{"formula": "AgIn5S8", "sg": "F-43m", "xc": "r2SCAN meta-GGA", "electronic permittivity by r2SCAN": 7.01}
{"formula": "NaAlP2S6", "sg": "Fdd2", "xc": "r2SCAN meta-GGA", "electronic permittivity by r2SCAN": 4.25}
{"formula": "Bi3SbO7", "sg": "P-1", "xc": "r2SCAN meta-GGA", "electronic permittivity by r2SCAN": 5.29}
{"formula": "GaSiAs", "sg": "Imm2", "xc": "r2SCAN meta-GGA", "electronic permittivity by r2SCAN": 11.87}
{"formula": "Rb2Sb4S7", "sg": "P2_1/c", "xc": "r2SCAN meta-GGA", "electronic permittivity by r2SCAN": 7.30}
{"formula": "CaNb2O(P4O13)(P2O7)", "sg": "C2/m", "xc": "r2SCAN meta-GGA", "electronic permittivity by r2SCAN": 2.84}
{"formula": "AgAlTe2", "sg": "I-42d", "xc": "r2SCAN meta-GGA", "electronic permittivity by r2SCAN": 7.53}
{"formula": "Ca6N3I2Br", "sg": "P-3m1", "xc": "r2SCAN meta-GGA", "electronic permittivity by r2SCAN": 4.95}
{"formula": "KNO2", "sg": "P2_1/c", "xc": "r2SCAN meta-GGA", "electronic permittivity by r2SCAN": 2.08}
{"formula": "CaZn3O4", "sg": "Cm", "xc": "r2SCAN meta-GGA", "electronic permittivity by r2SCAN": 4.01}
{"formula": "BaCaMgBi2", "sg": "Cmc2_1", "xc": "r2SCAN meta-GGA", "electronic permittivity by r2SCAN": 10.74}
{"formula": "Hf2ZrN4", "sg": "Cmcm", "xc": "r2SCAN meta-GGA", "electronic permittivity by r2SCAN": 10.74}
{"formula": "Sc3NS3", "sg": "Pnma", "xc": "r2SCAN meta-GGA", "electronic permittivity by r2SCAN": 7.75}
{"formula": "MgBe2As2", "sg": "P-3m1", "xc": "r2SCAN meta-GGA", "electronic permittivity by r2SCAN": 9.40}
{"formula": "CuIn3P2S2", "sg": "P-4m2", "xc": "r2SCAN meta-GGA", "electronic permittivity by r2SCAN": 9.94}
{"formula": "Pd2S3", "sg": "Pmmn", "xc": "r2SCAN meta-GGA", "electronic permittivity by r2SCAN": 9.83}